r²SCAN run on GaP, H in an interstitial position paired with a Zn dopant on a Ga site, charge state 0 (remark: such values missed their lab check, which had only other elements; one k-point can split like atoms by about 0.3 eV) finished: P 2p initial-state CLS (binding-energy scale, perfect-crystal reference) of one atom at a distance of 2.4 Å from the defect centre = 0.45 eV, initial-state P 2p core-level binding-energy shift relative to the perfect crystal, averaged over 3 atoms 2.6 Å from the defect center = -0.24 eV, initial-state Ga 2p core-level binding-energy shift relative to the perfect crystal, averaged over 3 atoms 3.7 Å from the defect center = 0.06 eV, initial-state Ga 2p core-level binding-energy shift relative to the perfect crystal, averaged over 4 atoms 3.9 Å from the defect center = -0.04 eV, initial-state Ga 2p core-level binding-energy shift relative to the perfect crystal, averaged over 3 atoms 4.2 Å from the defect center = -0.07 eV